{"formula": "trigonal Te(10-11) surface", "sg": "P3_121, no. 152", "case": "12.8 Å film", "xc": "WC", "work function [eV]": 4.67, "lab value": "Te (hexagonal, P3121): work function = 4.95 eV"}
{"formula": "wurtzite Si0.5Ge0.5", "case": "As(Ge) center, 1 in 24", "xc": "GFN1-xTB (tight binding)", "computed widest gap near the Fermi level [eV]": 0.476, "computed gap between filled and empty levels [eV]": 0.000, "lab value": "Si0.5Ge0.5 (alloy, amorphous): optical gap = 1.45 eV (film, hydrogenated a-Si,Ge:H, about 50 at.% Ge, glow discharge, Tauc plot)"}